Simulation summary

crystal	symmetry	case	functional	electron–hole binding energy of the lowest direct excitonic state [eV]	E_X (lowest bright state) [eV]	RI at 589 nm (incl. excitons)	measured
SeO₂	Pmc2₁	[010] axis strained by +3%, remaining dimensions unchanged	HSE06+BSE	1.352	4.187	2.097	unstrained SeO2 (P42/mbc): refractive index 1.76 (at 589 nm)
Cs2TlPO4	Imm2	-	G0W0+BSE	0.963	4.662	1.864	-
TiNa₂F₆	P3̄1m	-	HSE06+BSE	3.885	4.072	1.593	TiNa2F6 (hexagonal, P321): refractive index 1.419 (at 589 nm, in the basal plane)
TiO₂	Pmn2₁	cell parameters taken from HfO₂	HSE06+BSE	0.387	3.168	2.907	unstrained TiO2 (phase not stated): refractive index 2.9 (at 488 nm, 298 K); unstrained TiO2 (rutile, P42/mnm): exciton binding energy 4 meV (1.6 K, approximate, 1s exciton peak below main edge, wavelength-modulated optical absorption)